Calculated properties

Compound; Space group; System; Theory; Remark; Result
RhCo2Ni3Al6; P4/mmm; neutral Ni vacancy defect (v_{Ni}) (site 1 of 2), 48-atom cell; PBEsol; -; "density of states within about 0.4 eV of the Fermi energy 0.468 states/eV per atom; spin polarisation of the electronic states near the Fermi level 5.13 %; total magnetic moment per cell 3.097 μ_B; max. atomic spin moment ms 0.430 μ_B"
YIrO4; P2_1/c; N on the O site (N_{O}) (site 1 of 4), 1 in 32; r2SCAN; -; density of states within about 0.4 eV of the Fermi energy 0.561 states/eV per atom
Ca3TlN; Pm-3m; Cd on the Ca site (Cd_{Ca}), 1 in 24; HSE06; doubtful; density of states within about 0.4 eV of the Fermi energy 0.530 states/eV per atom
Zr4PdPt3Ge4; Pm; -; optB88-vdW; -; density of states within about 0.4 eV of the Fermi energy 0.307 states/eV per atom
inverse Heusler Mn2CoGe; F-43m; -; WC; doubtful; "density of states within about 0.4 eV of the Fermi energy 0.775 states/eV per atom; spin polarisation of the electronic states near the Fermi level 64.41 %; max. atomic spin moment ms 2.628 μ_B"
Pd2AgB; R3m; neutral Ag vacancy defect (v_{Ag}), 28-atom cell; BEEF-vdW; -; density of states within about 0.4 eV of the Fermi energy 0.247 states/eV per atom
Hf3Ti4CN6; R3m; -; r2SCAN; -; density of states within about 0.4 eV of the Fermi energy 0.348 states/eV per atom
KTlAu2Te2; P-3m1; -; optB88-vdW; -; density of states within about 0.4 eV of the Fermi energy 0.057 states/eV per atom